Simulation summary

| Formula | Method | Remark | Result |
|---|---|---|---|
| germanium/In0.1875Ga0.8125As0.6875P0.3125 (substrate: Ge(110)) | HSE06 + spin-orbit coupling | this method failed a lab check: barrier for electrons | conduction-band edge of In0.1875Ga0.8125As0.6875P0.3125 above that of Ge 0.010 eV |
| AlGaN (43.75% Al)/In0.1875Al0.375Ga0.4375N (substrate: GaN(0001)) | HSE06 + spin-orbit coupling | - | conduction-band edge of In0.1875Al0.375Ga0.4375N above that of Al0.4375Ga0.5625N -0.584 eV; calculated energy gap of Al0.4375Ga0.5625N 4.003 eV; calculated energy gap of In0.1875Al0.375Ga0.4375N 3.201 eV |
| LaSc0.25In0.75O3/SrHf0.75Sn0.25O3 (substrate: SrHf0.75Sn0.25O3(001)) | a dielectric-dependent hybrid + spin-orbit coupling | this method failed a lab check: barrier for electrons | conduction-band edge of SrHf0.75Sn0.25O3 above that of LaSc0.25In0.75O3 0.421 eV |
| SiSn (9.375% Sn)/SiGe (37.5% Ge) (substrate: Si0.96875Ge0.03125(001)) | HSE06 + spin-orbit coupling | - | conduction-band edge of Si0.625Ge0.375 above that of Si0.90625Sn0.09375 0.158 eV; valence-band edge of Si0.90625Sn0.09375 above that of Si0.625Ge0.375 0.006 eV; calculated energy gap of Si0.90625Sn0.09375 0.709 eV; calculated energy gap of Si0.625Ge0.375 0.872 eV |
| In0.1875Ga0.8125As0.375P0.625/In0.5625Al0.0625Ga0.375P (substrate: GaAs(001)) | HSE06 + spin-orbit coupling | - | conduction-band edge of In0.5625Al0.0625Ga0.375P above that of In0.1875Ga0.8125As0.375P0.625 -0.019 eV; valence-band edge of In0.1875Ga0.8125As0.375P0.625 above that of In0.5625Al0.0625Ga0.375P 0.243 eV; calculated energy gap of In0.1875Ga0.8125As0.375P0.625 1.689 eV; calculated energy gap of In0.5625Al0.0625Ga0.375P 1.912 eV |
| magnesium selenide/InAlAs (62.5% In) (substrate: InP(110)) | HSE06 + spin-orbit coupling | this method failed a lab check: barrier for electrons | conduction-band edge of In0.625Al0.375As above that of MgSe -0.569 eV |
| β-Al0.5In0.25Ga1.25O3/β-(Al0.125Ga0.875)2O3 (substrate: β-Al0.5In0.25Ga1.25O3(001)) | a dielectric-dependent hybrid + spin-orbit coupling | - | conduction-band edge of β-(Al0.125Ga0.875)2O3 above that of β-Al0.5In0.25Ga1.25O3 -0.020 eV; calculated energy gap of β-Al0.5In0.25Ga1.25O3 5.105 eV; calculated energy gap of β-(Al0.125Ga0.875)2O3 5.149 eV |
| Si0.625Ge0.34375Sn0.03125/SiGe (25% Ge) (substrate: Si0.75Ge0.25(001)) | HSE06 + spin-orbit coupling | - | conduction-band edge of Si0.75Ge0.25 above that of Si0.625Ge0.34375Sn0.03125 -0.060 eV; valence-band edge of Si0.625Ge0.34375Sn0.03125 above that of Si0.75Ge0.25 0.206 eV; calculated energy gap of Si0.625Ge0.34375Sn0.03125 0.874 eV; calculated energy gap of Si0.75Ge0.25 1.020 eV |
| Zn0.5625Cd0.4375S0.75Te0.25/germanium (substrate: GaAs(110)) | HSE06 + spin-orbit coupling | this method failed a lab check: barrier for electrons | conduction-band edge of Ge above that of Zn0.5625Cd0.4375S0.75Te0.25 0.167 eV |
| In0.0625Al0.9375As0.4375P0.5625/gallium arsenide (substrate: GaAs(001)) | HSE06 + spin-orbit coupling | - | conduction-band edge of GaAs above that of In0.0625Al0.9375As0.4375P0.5625 0.101 eV; valence-band edge of In0.0625Al0.9375As0.4375P0.5625 above that of GaAs -0.728 eV; calculated energy gap of In0.0625Al0.9375As0.4375P0.5625 1.932 eV; calculated energy gap of GaAs 1.304 eV |
| AlAsSb (12.5% Sb)/aluminum arsenide (substrate: AlAs0.875Sb0.125(001)) | HSE06 + spin-orbit coupling | - | conduction-band edge of AlAs above that of AlAs0.875Sb0.125 -0.047 eV; valence-band edge of AlAs0.875Sb0.125 above that of AlAs 0.201 eV; calculated energy gap of AlAs0.875Sb0.125 1.745 eV; calculated energy gap of AlAs 1.898 eV |
| AlAsSb (6.25% Sb)/AlGaAs (31.25% Al) (substrate: Al0.9375Ga0.0625As(001)) | HSE06 + spin-orbit coupling | - | conduction-band edge of Al0.3125Ga0.6875As above that of AlAs0.9375Sb0.0625 0.136 eV; valence-band edge of AlAs0.9375Sb0.0625 above that of Al0.3125Ga0.6875As -0.248 eV; calculated energy gap of AlAs0.9375Sb0.0625 1.803 eV; calculated energy gap of Al0.3125Ga0.6875As 1.691 eV |